Calculated properties

[DFT-r2SCAN] Li18Si5Ge3 (P3m1) (remark: doubtful: it includes the strain energy of another functional's geometry): mixing energy relative to Li9Ge4 and Li9Si4 in the P63/mmc structure = 2.371 meV/atom